Simulation summary

RhRuSr2Si2 (P-4m2) / HSE (remark: doubtful: it relaxed to a cell whose proportions differ from the given one's by over 8%) / c33: 22.02 GPa / c44: 19.43 GPa / ν_VRH: 0.161
ZrP2O6F2 (P-3m1) / vdW-DF2 (remark: doubtful: it relaxed to a cell whose proportions differ from the given one's by over 8%) / calculated electronic band gap: 3.80 eV
bcc Nb, point defect Pd(Nb), 1-in-32 replacement / optPBE-vdW / N(E) within ~0.4 eV of EF: 1.361 states/eV per atom
AuPd2La5 (I4/mcm), neutral point defect Vac(Pd), 32-site supercell / GGA-PBEsol / N(E) within ~0.4 eV of EF: 1.183 states/eV per atom